DFT results

According to rVV10, Nb1 S2 Se2 W1 in P-6m2 (+3% biaxial strain in the (0001) plane) has a density of states within about 0.2 eV of the Fermi energy of 0.462 states/eV per atom.

According to r2SCAN+rVV10, Na1 O2 Ti1 in R-3m has a density of states within about 0.2 eV of the Fermi energy of 0.550 states/eV per atom, a ⟨vF⟩ of 2.064 10⁵ m/s, a spin polarisation in the vicinity of the Fermi level of 72.82 % and a largest on-site spin moment of 0.524 μ_B.